Crystal; System; Theory; Remark; (0/-1) charge transition level above the VBM of amorphous ZrO2 [eV]; Trap depth below the conduction band of amorphous ZrO2, 0/-1 transition [eV]; (0/-1) charge transition level above the VBM of amorphous Al2O3 [eV]; Trap depth below the conduction band of amorphous Al2O3, 0/-1 transition [eV]
H_i near the a-ZrO2/a-Al2O3 interface; 3.3 Å into the amorphous ZrO2 from interface 1, bonded to 1 O at charge +1, bonded to 2 Zr at charge -1; HSE06; "one site in one model; a metastable level; this method missed its lab check"; 1.94; 3.12; 1.98; 3.46